DFT results

BaMn2NP (Cmcm); WC (remark: not the ground state); magnetic moment 0.54 μB/atom
Nd2CN2O2 (#164); PBEsol; magnetic moment 0.86 μB/atom
AmBi (R-3m); vdW-DF2; magnetic moment 0.00 μB/atom
Mg2Fe3Ga (#166); PBEsol; magnetic moment 0.99 μB/atom
Ti4MnAu3 (#123), using the Ti4MnCu3 cell parameters; r²SCAN+rVV10; magnetic moment 0.30 μB/atom
CoCuAuNi2 (#99), ε_biax = +1.6% in the (001) plane, all other strains zero; HISS; magnetic moment 0.75 μB/atom
Ni2SiO4 (Fd-3m), -1% uniaxial strain along [111]; mBJ; magnetic moment 0.57 μB/atom
Hg2Mn2STe3 (#47); PBEsol+SOC; magnetic moment 1.20 μB/atom